Q: What does RPBE//r2SCAN+rVV10 give for the etch reaction Ni(s) + 2 CH3COOH(g) → Ni(CH3COO)2(g) + H2(g) of bulk Ni in Fm-3m (remark: only r2SCAN+rVV10 has a lab check's verdict; a structure isn't fully relaxed; another spin state is close in energy)?
A: The overall reaction energy per removed atom is 1.30 eV.

Task: estimate the r2SCAN+rVV10 result for the etch step F(g) → F (on the site's own Sn), with none of the surface's bonds parted (the first reaction of F• near the Sn-Si back bond of (*Si)2SnF2; once the site has reacted with 1 F2; Sn in place of the reacting Si atom) on Si(100)-(2×1), with one F on each dimer atom (1.18 nm² cell) (remark: this method missed its lab check on barriers; a barrierless path may exist; another bond may react more easily; its electronic state is in doubt; semilocal DFT tends to lower or remove radicals' barriers; the etchant has already bound at the start; the saddle covers only part of the step; the saddle may be that of another motion).
Answer: Ea,rev 0.16 eV